First-principles data

Ti2InN (P63/mmc), Zr substituting for Ti, 1 in 16 by DFT (LDA) -> density of states within about 0.4 eV of the Fermi level 0.529 states/eV per atom
CuCd2GaS4 (Cm), neutral cadmium antisite on the gallium site, 32-atom supercell by DFT-HSE06 -> theoretical widest gap near the Fermi level 0.543 eV, theoretical gap between filled and empty levels 0.000 eV, largest spin moment on one atom 0.132 μB